Computed values

surface reaction SiHCH₃(a) → CH₃(a) + SiH(a) on NiSi(010) terminated by both Ni and Si atoms (cell with b < a < c) by rev-vdW-DF2 (remark: not checked against measurements) => surface reaction energy ΔE, each adsorbate in its own cell -0.06 eV